First-principles data

At the PET-OMat-S (machine-learned potential) level, orthorhombic LaYRu6Si4 (Pmmm, #47) shows a lowest optical phonon at the zone centre (negative if imaginary) of 25.90 cm⁻¹.
According to DFT (PBE), B20 CoGe (P213, #198) has a lowest optical phonon at the zone centre (negative if imaginary) of 134.2 cm⁻¹.
At the PET-MAD-S 1.6 (machine-learned potential) level, GaN (+1.5% biaxial strain in the (11-20) plane) shows a lowest optical phonon at the zone centre (negative if imaginary) of 140.4 cm⁻¹.
At the DFT (PBEsol) level, orthorhombic perovskite BaPbO3 (+1% uniaxial strain along [100]) shows a lowest optical phonon at the zone centre (negative if imaginary) of 47.41 cm⁻¹.
At the DFT (r2SCAN) level, cubic NiSc (Pm-3m, #221) (+1.5% biaxial strain in the (001) plane) shows a lowest optical phonon at the zone centre (negative if imaginary) of 194.3 cm⁻¹.
According to DFT (LDA), marcasite FeS2 (-1.6% uniaxial strain along [001]) has a lowest optical phonon at the zone centre (negative if imaginary) of 214.2 cm⁻¹.
According to DFT (PBEsol), Zn2C (Fm-3m) has a lowest optical phonon at the zone centre (negative if imaginary) of 209.9 cm⁻¹.
According to DFT (LDA), Mg2CuCd (Fm-3m) has a lowest optical phonon at the zone centre (negative if imaginary) of 84.72 cm⁻¹.
According to PET-OMAD-S (machine-learned potential), tetragonal Y6InAlN8 (P-42m, #111) has a lowest optical phonon at the zone centre (negative if imaginary) of 90.91 cm⁻¹.
At the DFT (PBE) level, tetragonal WMoO6 (P4/mmm, #123) shows a lowest optical phonon at the zone centre (negative if imaginary) of -418.1 cm⁻¹.
According to PET-MAD-S 1.6+D3(BJ) (machine-learned potential), monoclinic InGa5S6 (Cm, #8) has a lowest optical phonon at the zone centre (negative if imaginary) of 65.63 cm⁻¹.
At the DFT (PBEsol) level, cubic La3YAl4O12 (Im-3m, #229) (at 12 GPa) shows a lowest optical phonon at the zone centre (negative if imaginary) of -124.4 cm⁻¹.